Computed values

Ca1 Pb1 Zn1 in P6$_3$mc by r2SCAN, from the optical spectrum => Drude plasma energy ħω_p 1.62 eV
BaSrGa4 in P6/mmm by r2SCAN, from the optical spectrum => Drude plasma energy ħω_p 3.40 eV
C2 Cr1 Sc1 in P6$_3$/mmc, wavelength: 633, thickness: 10 by PBE, from the optical spectrum => Drude plasma energy ħω_p 5.08 eV
Sb5 Sn4 Te3 in P-3m1 by r2SCAN+rVV10, from the optical spectrum => Drude plasma energy ħω_p 3.92 eV
Al6 Cu8 Li15 in R-3m by r2SCAN, from the optical spectrum => Drude plasma energy ħω_p 5.77 eV
B1 NbC by r2SCAN, from the optical spectrum => Drude plasma energy ħω_p 7.66 eV
Zr2AuH2 in I4/mmm by r2SCAN, from the optical spectrum => Drude plasma energy ħω_p 4.45 eV
Br1 O1 Ti1 in Pmmn by r2SCAN, from the optical spectrum => Drude plasma energy ħω_p 2.97 eV
ScIr2Al in Fm-3m, wavelength: 633, thickness: 10 by PBEsol, from the optical spectrum => Drude plasma energy ħω_p 1.81 eV
Hg1 S2 Ta1 in P6$_3$/mmc by r2SCAN, from the optical spectrum => Drude plasma energy ħω_p 3.64 eV
Mo3 Sn4 Y2 in Immm, wavelength: 250, thickness: 10 by PBEsol, from the optical spectrum => Drude plasma energy ħω_p 2.91 eV
Li5Hg2Bi5 in P4mm by r2SCAN+rVV10, from the optical spectrum => Drude plasma energy ħω_p 6.91 eV